First-principles data

At the DFT-r2SCAN level, PdMo4Nb5 [P4/mmm] shows a Nb 4d PDOS at EF (states/eV/Nb atom) of 0.91, a Mo 4d PDOS at EF (states/eV/Mo atom) of 0.58 and a Pd 4d PDOS at EF (states/eV/Pd atom) of 0.68. At the DFT-r2SCAN level, ZnMg2Si [Amm2] shows a Zn 3d PDOS at EF (states/eV/Zn atom) of 0.007 and a Si 3p PDOS at EF (states/eV/Si atom) of 0.45. According to r²SCAN+rVV10, Co2Pr2I [P6_3/mmc] has a Pr 5d PDOS at EF (states/eV/Pr atom) of 0.69, a Co 3d PDOS at EF (states/eV/Co atom) of 0.53 and an I 5p PDOS at EF (states/eV/I atom) of 0.032. According to DFT-r2SCAN, Lu2Ba3O7 [I4/mmm] has a Ba 5d PDOS at EF (states/eV/Ba atom) of 0.016, a Lu 5d PDOS at EF (states/eV/Lu atom) of 0.030, a Lu 4f PDOS at EF (states/eV/Lu atom) of 0.20 and an O 2p PDOS at EF (states/eV/O atom) of 0.48. According to DFT-r2SCAN, Pt7La2 [R-3m] has a La 5d PDOS at EF (states/eV/La atom) of 0.44, a La 4f PDOS at EF (states/eV/La atom) of 0.062 and a Pt 5d PDOS at EF (states/eV/Pt atom) of 0.76. According to DFT-r2SCAN, ZnAg6Mg3 [P2_1/m] has an Ag 4d PDOS at EF (states/eV/Ag atom) of 0.031 and a Zn 3d PDOS at EF (states/eV/Zn atom) of 0.004. At the r²SCAN+rVV10 level, PtOsLa4Br2 [P2/m] shows a La 5d PDOS at EF (states/eV/La atom) of 0.41, a La 4f PDOS at EF (states/eV/La atom) of 0.044, an Os 5d PDOS at EF (states/eV/Os atom) of 0.058, a Pt 5d PDOS at EF (states/eV/Pt atom) of 0.030 and a Br 4p PDOS at EF (states/eV/Br atom) of 0.019. At the DFT-r2SCAN level, V4NbHf [F-43m] shows a Hf 5d PDOS at EF (states/eV/Hf atom) of 1.08, a Nb 4d PDOS at EF (states/eV/Nb atom) of 0.88 and a V 3d PDOS at EF (states/eV/V atom) of 1.36. According to r²SCAN+rVV10, RbZrP2Se7 [C2] has a Zr 4d PDOS at EF (states/eV/Zr atom) of 0.32, a P 3p PDOS at EF (states/eV/P atom) of 0.019 and a Se 4p PDOS at EF (states/eV/Se atom) of 0.061. At the DFT-r2SCAN level, BiNi2Ho5 [I4/mcm] shows a Ho 5d PDOS at EF (states/eV/Ho atom) of 0.90, a Ni 3d PDOS at EF (states/eV/Ni atom) of 0.33, a Bi 6s PDOS at EF (states/eV/Bi atom) of 0.028 and a Bi 6p PDOS at EF (states/eV/Bi atom) of 0.14. According to DFT-r2SCAN, SrIrGe2 [Cmcm] has a Sr 4d PDOS at EF (states/eV/Sr atom) of 0.36, an Ir 5d PDOS at EF (states/eV/Ir atom) of 0.47, a Ge 4s PDOS at EF (states/eV/Ge atom) of 0.037 and a Ge 4p PDOS at EF (states/eV/Ge atom) of 0.37. According to DFT-r2SCAN, TaScB4 [P6/mmm] has a Sc 3d PDOS at EF (states/eV/Sc atom) of 0.22, a Ta 5d PDOS at EF (states/eV/Ta atom) of 0.35 and a B 2p PDOS at EF (states/eV/B atom) of 0.052. According to DFT-r2SCAN, In3Ta4Sc2C3 [C2/c] has a Sc 3d PDOS at EF (states/eV/Sc atom) of 0.54, a Ta 5d PDOS at EF (states/eV/Ta atom) of 0.67, an In 5s PDOS at EF (states/eV/In atom) of 0.024, an In 5p PDOS at EF (states/eV/In atom) of 0.15 and a C 2p PDOS at EF (states/eV/C atom) of 0.052. At the DFT-r2SCAN level, DyCu3Ga2 [P6/mmm] shows a Dy 5d PDOS at EF (states/eV/Dy atom) of 0.91, a Cu 3d PDOS at EF (states/eV/Cu atom) of 0.11, a Ga 4s PDOS at EF (states/eV/Ga atom) of 0.036 and a Ga 4p PDOS at EF (states/eV/Ga atom) of 0.37. At the DFT-r2SCAN level, AuCuSc2 [P4/mmm] shows a Sc 3d PDOS at EF (states/eV/Sc atom) of 0.82, a Cu 3d PDOS at EF (states/eV/Cu atom) of 0.14 and an Au 5d PDOS at EF (states/eV/Au atom) of 0.075. At the DFT-r2SCAN level, Sn4In3MgSr2 [P-4m2] shows a Sr 4d PDOS at EF (states/eV/Sr atom) of 0.16, an In 5s PDOS at EF (states/eV/In atom) of 0.11, an In 5p PDOS at EF (states/eV/In atom) of 0.19, a Sn 5s PDOS at EF (states/eV/Sn atom) of 0.063 and a Sn 5p PDOS at EF (states/eV/Sn atom) of 0.23. According to DFT-r2SCAN, BiIn7Rb2 [P-4m2] has an In 5s PDOS at EF (states/eV/In atom) of 0.062, an In 5p PDOS at EF (states/eV/In atom) of 0.42, a Bi 6s PDOS at EF (states/eV/Bi atom) of 0.094 and a Bi 6p PDOS at EF (states/eV/Bi atom) of 0.44. At the DFT-r2SCAN level, SnIr2Y2 [C2/c] shows an Y 4d PDOS at EF (states/eV/Y atom) of 0.75, an Ir 5d PDOS at EF (states/eV/Ir atom) of 0.51, a Sn 5s PDOS at EF (states/eV/Sn atom) of 0.038 and a Sn 5p PDOS at EF (states/eV/Sn atom) of 0.40. At the DFT-r2SCAN level, NiLaP2 [I-4m2] shows a La 5d PDOS at EF (states/eV/La atom) of 0.33, a La 4f PDOS at EF (states/eV/La atom) of 0.084, a Ni 3d PDOS at EF (states/eV/Ni atom) of 0.48 and a P 3p PDOS at EF (states/eV/P atom) of 0.32. At the DFT-r2SCAN level, Ir5Zr4Y [P4/mmm] shows an Y 4d PDOS at EF (states/eV/Y atom) of 0.44, a Zr 4d PDOS at EF (states/eV/Zr atom) of 0.57 and an Ir 5d PDOS at EF (states/eV/Ir atom) of 0.68. According to DFT-r2SCAN, Sn12AgCa3 [P4/mmm] has a Ca 3d PDOS at EF (states/eV/Ca atom) of 0.26, an Ag 4d PDOS at EF (states/eV/Ag atom) of 0.068, a Sn 5s PDOS at EF (states/eV/Sn atom) of 0.063 and a Sn 5p PDOS at EF (states/eV/Sn atom) of 0.33. According to DFT-r2SCAN, GaRhNi14 [Amm2] has a Ni 3d PDOS at EF (states/eV/Ni atom) of 1.13, a Rh 4d PDOS at EF (states/eV/Rh atom) of 0.70, a Ga 4s PDOS at EF (states/eV/Ga atom) of 0.12 and a Ga 4p PDOS at EF (states/eV/Ga atom) of 0.18. According to DFT-r2SCAN, Al3PdSr2 [P6_3/mmc] has a Sr 4d PDOS at EF (states/eV/Sr atom) of 0.39, a Pd 4d PDOS at EF (states/eV/Pd atom) of 0.18 and an Al 3p PDOS at EF (states/eV/Al atom) of 0.40. At the DFT-r2SCAN level, LaNbPO [P4/nmm] shows a La 5d PDOS at EF (states/eV/La atom) of 0.12, a La 4f PDOS at EF (states/eV/La atom) of 0.043, a Nb 4d PDOS at EF (states/eV/Nb atom) of 1.20, a P 3p PDOS at EF (states/eV/P atom) of 0.36 and an O 2p PDOS at EF (states/eV/O atom) of 0.028. According to DFT-r2SCAN, PdCa2Ge3 [Fmmm] has a Ca 3d PDOS at EF (states/eV/Ca atom) of 0.27, a Pd 4d PDOS at EF (states/eV/Pd atom) of 0.21, a Ge 4s PDOS at EF (states/eV/Ge atom) of 0.010 and a Ge 4p PDOS at EF (states/eV/Ge atom) of 0.40. According to DFT-r2SCAN, CoIr2 [Cm] has a Co 3d PDOS at EF (states/eV/Co atom) of 0.96 and an Ir 5d PDOS at EF (states/eV/Ir atom) of 0.68. At the r²SCAN+rVV10 level, Hg2TeS [I-42d] shows a Hg 5d PDOS at EF (states/eV/Hg atom) of 0.001, a Te 5s PDOS at EF (states/eV/Te atom) of 0.00, a Te 5p PDOS at EF (states/eV/Te atom) of 0.009 and a S 3p PDOS at EF (states/eV/S atom) of 0.006. According to DFT-r2SCAN, AlRh4Sc3 [R-3m] has a Sc 3d PDOS at EF (states/eV/Sc atom) of 0.17, a Rh 4d PDOS at EF (states/eV/Rh atom) of 0.092 and an Al 3p PDOS at EF (states/eV/Al atom) of 0.25. At the DFT-r2SCAN level, In4ZnLa [P2_1/m] shows a La 5d PDOS at EF (states/eV/La atom) of 0.62, a La 4f PDOS at EF (states/eV/La atom) of 0.17, a Zn 3d PDOS at EF (states/eV/Zn atom) of 0.011, an In 5s PDOS at EF (states/eV/In atom) of 0.096 and an In 5p PDOS at EF (states/eV/In atom) of 0.28. According to DFT-r2SCAN, Ru4VTi5 [P4/mmm] has a Ti 3d PDOS at EF (states/eV/Ti atom) of 0.55, a V 3d PDOS at EF (states/eV/V atom) of 0.89 and a Ru 4d PDOS at EF (states/eV/Ru atom) of 0.14. At the DFT-r2SCAN level, Al4Ag4Sr [I4/m] shows a Sr 4d PDOS at EF (states/eV/Sr atom) of 0.33, an Ag 4d PDOS at EF (states/eV/Ag atom) of 0.024 and an Al 3p PDOS at EF (states/eV/Al atom) of 0.18. At the DFT-r2SCAN level, La2Rh2Sn [Immm] shows a La 5d PDOS at EF (states/eV/La atom) of 0.63, a La 4f PDOS at EF (states/eV/La atom) of 0.10, a Rh 4d PDOS at EF (states/eV/Rh atom) of 0.65, a Sn 5s PDOS at EF (states/eV/Sn atom) of 0.050 and a Sn 5p PDOS at EF (states/eV/Sn atom) of 0.91.